Calculated properties

[r²SCAN] TiSi2 (titanium disilicide) in Fddd, No. 70, Cr atom occupying a Si lattice site: Bader charge of Cr = 0.28 e, magnetic moment of Cr = 2.67 μB, relaxation volume = 3.8 Å³, shortest Cr-Si distance = 2.54 Å, shortest Cr-Ti distance = 2.60 Å